Computed values

At the DFT-r2SCAN level, the (110) surface of HfFeRhAl (F-43m) (8.6 Å film) (remark: doubtful) shows a vacuum work function of 4.3 eV. According to r2SCAN+D3(BJ), a sheet of Bi2Sb4SeTe8 (Cm) (1 layer) has a cleavage energy Ecl of 0.3 J/m2. According to PET-OMat-S (machine-learned potential), tetragonal Ru2Co4NiPtAl8 (I4/mmm, #139) has a polycrystalline shear modulus in the Voigt-Reuss-Hill approximation of 97.79 GPa, a Young's modulus E in the Hill approximation of 247.9 GPa, a highest Gamma-point phonon wavenumber of the calculated cell of 439.0 cm^-1, an energy relative to the composition-weighted average of RuCo2NiAl4 and RuCo2PtAl4 in their P4/mmm forms of -0.622 meV per atom, a Voigt-Reuss-Hill Poisson ratio ν_VRH of 0.268 and an isotropic aggregate VP of 6.425 km/s. According to DFT-r2SCAN, trigonal Sc4Ni6SiGe (P-3m1, #164) has a mean atomic volume of 14 A^3/atom. According to PET-MAD-S 1.6 (machine-learned potential), rhombohedral Mg4AuZn3 (R-3m, #166) has a polycrystalline shear modulus in the Voigt-Reuss-Hill approximation of 25.41 GPa, a Young's modulus E in the Hill approximation of 66.44 GPa, an elastic stiffness coefficient c11 of 114.1 GPa, an elastic stiffness coefficient c12 of 36.92 GPa, an elastic stiffness coefficient c13 of 20.77 GPa and an elastic stiffness coefficient c33 of 131.5 GPa. At the DFT-HSE06 level, the (11-20) surface of Ti2In (P63/mmc) (7.0 Å film) shows a vacuum work function of 4.5 eV. According to DFT-PBEsol, a neutral Ti vacancy (site 1 of 2) in Ti3Ir (Immm) (36-atom cell, Ti-rich) has an energy of formation of 3.5 eV. At the GFN1-xTB (tight binding) level, a neutral vacant germanium site (Va_Ge) (site 2 of 2) in trigonal SnSi3C2Ge2 (P3m1, #156) (32-atom simulation cell) shows a density of states within about 0.4 eV of the Fermi energy of 0.204 states/eV per atom.